{"compound": "α-cristobalite SiO2(101) with 4.9 Cl per nm²", "system": "one impact of a neutral 25 eV Ar atom, incident along the normal, aimed at a point 0.1 Å from the highest Si atom, on a line that passes 0.79 Å from Cl 1.9 Å above the top and 0.10 Å from Si at the top, slab at 0 K", "method": "r2SCAN molecular dynamics", "remark": "one trajectory, not a mean", "kinetic energy of the atoms that stay (at the run's end, after 382 fs) [eV]": 5.25, "gain in potential energy (at the run's end, after 382 fs) [eV]": 10.30, "energy carried off by the damping that stands for the surrounding solid (at the run's end, after 382 fs) [eV]": 8.96}
{"compound": "Cl-saturated (2×1) dimer surface of Si(100), one Cl per dimer atom, after 3.4 nm⁻² of Cl→F exchange", "system": "one impact of a neutral 25 eV Ar atom, incident along the surface normal, aim point 0.1 Å from the topmost Si, trajectory 0.58 Å from F (1.5 Å above the top) and 0.10 Å from a top Si, T = 0 K", "method": "r2SCAN molecular dynamics", "remark": "one trajectory, not a mean", "kinetic energy of the atoms that stay (at the run's end, after 493 fs) [eV]": 5.47, "gain in potential energy (at the run's end, after 493 fs) [eV]": 8.77, "energy carried off by the damping that stands for the surrounding solid (at the run's end, after 493 fs) [eV]": 10.07}
{"compound": "bare Al(100)", "system": "one impact of a neutral 25 eV Ar atom, incident along the normal, aimed at a point 0.1 Å from the highest Al atom, on a line that passes 0.10 Å from Al at the top and 1.90 Å from Al 2.1 Å below the top, slab at 0 K", "method": "r2SCAN molecular dynamics", "remark": "one trajectory, not a mean", "kinetic energy of the atoms that stay (at the run's end, after 346 fs) [eV]": 2.97, "gain in potential energy (at the run's end, after 346 fs) [eV]": 4.59, "energy carried off by the damping that stands for the surrounding solid (at the run's end, after 346 fs) [eV]": 15.85}
{"compound": "rearranged form of bare β-Si3N4(0001)", "system": "one impact of a neutral 25 eV O atom, incident along the normal, aimed at a point 0.1 Å from the highest Si atom, on a line that passes 0.10 Å from Si 0.6 Å below the top and 1.66 Å from N at the top, slab at 0 K", "method": "r2SCAN molecular dynamics", "remark": "one trajectory, not a mean", "kinetic energy of the atoms that stay (at the run's end, after 242 fs) [eV]": 5.12, "gain in potential energy (at the run's end, after 242 fs) [eV]": 8.53, "energy carried off by the damping that stands for the surrounding solid (at the run's end, after 242 fs) [eV]": 8.63}
{"compound": "GaN(0001) with 0.75 ML Cl (three per four top-layer Ga atoms)", "system": "one impact of a neutral 15 eV Ar atom, normal incidence aimed 1.42 Å from Cl and 0.16 Å from Ga, these being 1.8 Å above and 0.1 Å below the top respectively, slab at 0 K", "method": "r2SCAN molecular dynamics", "remark": "one trajectory, not a mean", "kinetic energy of the atoms that stay (at the run's end, after 338 fs) [eV]": 4.47, "gain in potential energy (at the run's end, after 338 fs) [eV]": 5.15, "energy carried off by the damping that stands for the surrounding solid (at the run's end, after 338 fs) [eV]": 3.26}